Simulation summary

At the r²SCAN level, the (111) surface of Sc6Mg2C (Fm-3m) shows a specific surface energy of 1.13 J m-2.
At the the study of a defect in HSE06 (with r²SCAN's lattice and size correction) level, Pb on Ho's site in Ba3Ho2O6 (I4/mmm) (remark: 4f levels left out) shows a depth of the defect donor level from the conduction band edge (HSE06 hybrid functional) of 2.05 eV, a defect acceptor charge transition level (CTL) relative to E_V from the HSE06 hybrid functional of 1.94 eV and a min(E_T − E_V, E_C − E_T) for the deepest defect level in HSE06 of 1.94 eV.
According to RPBE, the (0 0 1) Cu1 Ir2 La2 surface (Immm) has an E_ads of OH (RPBE) of -1.70 eV, an E_ads of OOH (RPBE) of 1.42 eV and an E_ads(OH) − E_ads(OOH) (RPBE) of -3.112 eV.
At the r²SCAN+rVV10 level, the (1 0 2) Ag2 Cu1 S4 Sn1 surface (I-42m) shows an E_vac − E_F of 5.71 eV.
At the r²SCAN, against HSE06's band edges level, a nitrogen interstitial (N_i) in protoenstatite (MgSiO3) shows a donor ionization energy of 4.61 eV, an acceptor level above the VBM of 3.34 eV and a min(E_T − E_V, E_C − E_T) for the deepest defect level of 3.29 eV.
According to r²SCAN+rVV10, β-Mg2P2O7 (C2/m) has a D_calc of 3.18 g/cm³, an energy above the convex hull of competing phases of -24 meV per atom and an E_coh of 5.60 eV/atom. Experiment gives Mg2P2O7 (monoclinic, P21/c) a density of 3.058 g/cm³.
At the the study of doping limits (r²SCAN, against HSE06's band edges) level, Al5 Na1 O12 Ti2 (Pbam) shows a depth of the n-type pinning level below the bottom of the conduction band of 0.27 eV and a p-type dopability limit above the valence band edge of 1.75 eV.
According to band alignment (HSE06, as a correction to r²SCAN+rVV10), the (0001) surface of ZnMnO3 (R-3) has a minimum band offset relative to CdTe (HSE06) of 0.36 eV, a hybrid-functional (HSE06) hole barrier ΔE_v from CdTe for the most stable surface of 1.45 eV and a HSE06 CBO vs. CdTe at the lowest-energy facet of 0.36 eV.
According to r²SCAN, As in dilute solid solution in C3 Ta1 Zr2 (I4/mmm) has a solution energy of As on the C site of 0.90 eV, a C-site substitutional solution enthalpy of As at solute saturation of 2.52 eV and a volume change per As atom substituting for C of 13.5 Å^3.
At the G0W0@r²SCAN (with r²SCAN's spin-orbit coupling added) level, Cd1 Mg3 Se4 (I-42m) shows a calculated direct bandgap E_g,dir (G0W0 with SOC) of 3.72 eV and a calculated minimum direct gap minus fundamental gap from G0W0 with spin-orbit coupling of 0.00 eV.
At the HSE06+D3 level, O3 Rb2 Sn2 (R-3m) shows an enthalpy of formation of -1.50 eV/atom.
At the r²SCAN level, B2C18O4F12 (C2/c) shows a D_calc of 1.82 g/cm³, an energy above the convex hull of competing phases of 444 meV per atom and an E_coh of 5.63 eV/atom.